Calculated properties

Within r2SCAN+U, monoclinic NaFe(SeO4)2 (C2/m) is found to have a C11 of 77.5 GPa, a C12 of 37.0 GPa, a C13 of 13.5 GPa, a C22 of 168 GPa, a C23 of 26.1 GPa and a C33 of 43.6 GPa.
Within DFT (r2SCAN), orthorhombic La4GaGe3 (Pmm2) is found to have a C11 of 116 GPa, a C12 of 43.9 GPa, a C13 of 27.3 GPa, a C22 of 112 GPa, a C23 of 42.4 GPa and a C33 of 121 GPa.
Within DFT (r2SCAN), orthorhombic VW (Cmmm) is found to have a C44 of 109 GPa, a C55 of 80.7 GPa and a C66 of 50.2 GPa.
SrAg2SnSe2S2 (C2) was studied in r2SCAN+rVV10, where its C44 equals 16.4 GPa, its C55 equals 19.9 GPa, its C66 equals 14.6 GPa, its C15 equals -10.9 GPa, its C25 equals -4.3 GPa and its C35 equals -11.8 GPa.
CsTe2O6 (R-3m) was studied in DFT (r2SCAN), where its C11 equals 229 GPa, its C12 equals 63.5 GPa, its C13 equals 63.9 GPa, its C33 equals 204 GPa, its C44 equals 67.7 GPa and its C14 equals 8.5 GPa.
Within DFT (r2SCAN), Ni3Zn2Si (Cmmm) is found to have a C44 of 111 GPa, a C55 of 116 GPa and a C66 of 22.0 GPa.
monoclinic Sr5PtAu (P2_1/m) was studied in DFT (r2SCAN), where its C44 equals 16.3 GPa, its C55 equals 14.2 GPa, its C66 equals 11.0 GPa, its C15 equals -2.9 GPa, its C25 equals -3.7 GPa and its C35 equals -2.6 GPa.
monoclinic MgAl6O10 (Cm) was studied in DFT (r2SCAN), where its C11 equals 392 GPa, its C12 equals 130 GPa, its C13 equals 99.7 GPa, its C22 equals 407 GPa, its C23 equals 100 GPa and its C33 equals 405 GPa.
Within r2SCAN+U, Sr2FeWO6 (P21/c) is found to have a C44 of 62.4 GPa, a C55 of 55.4 GPa, a C66 of 46.9 GPa, a C15 of -17.0 GPa, a C25 of -2.1 GPa and a C35 of 9.4 GPa.
tetragonal Ag2ZnSnTe4 (I-4) was studied in r2SCAN+rVV10, where its C11 equals 59.7 GPa, its C12 equals 40.3 GPa, its C13 equals 40.5 GPa, its C33 equals 57.3 GPa, its C44 equals 21.3 GPa and its C66 equals 21.9 GPa.
Within DFT (r2SCAN), tetragonal UPtGa5 (P4/mmm) is found to have a C11 of 201 GPa, a C12 of 41.4 GPa, a C13 of 65.6 GPa, a C33 of 205 GPa, a C44 of 67.7 GPa and a C66 of 48.5 GPa.
Within DFT (r2SCAN), monoclinic Ir3GeB (P2_1/m) is found to have a C11 of 520 GPa, a C12 of 191 GPa, a C13 of 181 GPa, a C22 of 337 GPa, a C23 of 252 GPa and a C33 of 367 GPa.